{"compound": "F8 Li5 Na3", "space_group": "F222, #22", "system": "temperature: 800", "method": "PET-MAD", "average coefficient of linear thermal expansion between 300 K and 800 K from MD simulations using a universal machine-learning potential [ppm/K]": 46.9, "thermal expansion anisotropy (max − min over the cell axes) from 300 K to 800 K in MD with a universal interatomic potential [ppm/K]": 12.7}
{"compound": "Au7 Cu1", "space_group": "C2/m, #12", "system": "temperature: 800", "method": "PET-MAD", "average coefficient of linear thermal expansion between 300 K and 800 K from MD simulations using a universal machine-learning potential [ppm/K]": 25.6}